{"compound": "ZnMnF5", "space_group": "P21/c, monoclinic", "method": "r2SCAN+U", "average atomic basin volume of zinc from Bader analysis [Å³]": 8.9, "average atomic basin volume of manganese from Bader analysis [Å³]": 7.8, "average atomic basin volume of fluorine from Bader analysis [Å³]": 13.9}
{"compound": "In2SnSbTe4", "space_group": "P2/m", "method": "r2SCAN+rVV10", "average atomic basin volume of indium from Bader analysis [Å³]": 24.3, "average atomic basin volume of tin from Bader analysis [Å³]": 25.3, "average atomic basin volume of antimony from Bader analysis [Å³]": 27.0, "average atomic basin volume of tellurium from Bader analysis [Å³]": 36.4}
{"compound": "ScMn2Co9", "space_group": "R-3m", "method": "r2SCAN meta-GGA", "average atomic basin volume of scandium from Bader analysis [Å³]": 10.6, "average atomic basin volume of manganese from Bader analysis [Å³]": 12.2, "average atomic basin volume of cobalt from Bader analysis [Å³]": 12.9}
{"compound": "Ba4Mo3O10", "space_group": "C2/m", "method": "r2SCAN+U", "average atomic basin volume of barium from Bader analysis [Å³]": 22.1, "average atomic basin volume of molybdenum from Bader analysis [Å³]": 10.3, "average atomic basin volume of oxygen from Bader analysis [Å³]": 12.8}
{"compound": "Zr4AuC2", "space_group": "Cmcm, orthorhombic", "method": "r2SCAN meta-GGA", "average atomic basin volume of zirconium from Bader analysis [Å³]": 14.3, "average atomic basin volume of gold from Bader analysis [Å³]": 28.8, "average atomic basin volume of carbon from Bader analysis [Å³]": 15.8}
{"compound": "Fe3Rh4Sn", "space_group": "P4/mmm, tetragonal", "method": "r2SCAN meta-GGA", "average atomic basin volume of iron from Bader analysis [Å³]": 10.4, "average atomic basin volume of rhodium from Bader analysis [Å³]": 16.6, "average atomic basin volume of tin from Bader analysis [Å³]": 14.8}
{"compound": "TaCr", "space_group": "P63/mmc, hexagonal", "method": "r2SCAN meta-GGA", "average atomic basin volume of tantalum from Bader analysis [Å³]": 16.7, "average atomic basin volume of chromium from Bader analysis [Å³]": 13.3}
{"compound": "ScCoNiSi2", "space_group": "I-4m2", "method": "r2SCAN meta-GGA", "average atomic basin volume of scandium from Bader analysis [Å³]": 10.8, "average atomic basin volume of cobalt from Bader analysis [Å³]": 13.7, "average atomic basin volume of nickel from Bader analysis [Å³]": 13.7, "average atomic basin volume of silicon from Bader analysis [Å³]": 15.0}